{"formula": "HfY₂GeO₇", "sg": "Cm, No. 8", "xc": "MACE-MPA-0 (machine-learned potential)", "volume [Å³ per atom]": 16}
{"formula": "ZrGeSiN₄", "sg": "Cm, No. 8", "xc": "GGA-PBEsol", "volume [Å³ per atom]": 11}